LiPdCu in Cmmm by GGA-PBE => average volume per atom 13.2 Å³ per atom
LiAlP2S6 in R3 by r2SCAN+rVV10 => average volume per atom 19.6 Å³ per atom
Li4PdH2F2 in I4/mmm by r2SCAN meta-GGA => average volume per atom 8.9 Å³ per atom
CaLaH5 in I41md by r2SCAN meta-GGA => average volume per atom 11.9 Å³ per atom